When NbSeTe (P-3m1, #164) is calculated with vdW-DF-cx (remark: doubtful: it includes the strain energy of another functional's geometry), the energy of formation is -0.6 eV/atom.